Calculations on Ba2O6TiZr (space group Fm-3m) with PBE (remark: doubtful: the cell and its end members may not have kept one structure) yield an alloy formation enthalpy from the Pm-3m parent compounds BaZrO3 and BaTiO3 of -2.000 meV/atom.